Calculated properties

Q: What does PET-MAD-S 1.6 (machine-learned potential) give for V2WTaGe2 (P4mm)?
A: The lowest zone-center optical phonon frequency (negative if imaginary) is 84.93 1/cm.

Task: estimate the HSE06 result for Al2SiTe (I-42d).
Answer: lowest zone-center optical phonon frequency (negative if imaginary) 80.12 1/cm

Task: estimate the PBEsol result for zincblende BN (uniaxial strain ∥ [001]: +1.2%).
Answer: lowest zone-center optical phonon frequency (negative if imaginary) 1036 1/cm

Q: What does PET-OMat-S (machine-learned potential) give for SnMg4S4Te (R3m)?
A: The lowest zone-center optical phonon frequency (negative if imaginary) is 57.11 1/cm.

Q: What does SevenNet-0+D3(BJ) (machine-learned potential) give for SnTiZn2O6 (R3)?
A: The lowest zone-center optical phonon frequency (negative if imaginary) is 116.0 1/cm.

Task: estimate the HSE06 result for CdRhIrTi (F-43m).
Answer: lowest zone-center optical phonon frequency (negative if imaginary) 169.7 1/cm

Q: What does r²SCAN give for V2YLaO8 (I-4m2) (under 3 GPa pressure)?
A: The lowest zone-center optical phonon frequency (negative if imaginary) is 52.32 1/cm, the direction-averaged optical dielectric constant is 3.996, the direction-averaged n(0) is 1.999 and the birefringence n∥ − n⊥ relative to the optic axis is 0.189.

Q: What does HSE06 give for Ca2SrSSe2 (Immm)?
A: The lowest zone-center optical phonon frequency (negative if imaginary) is 109.4 1/cm.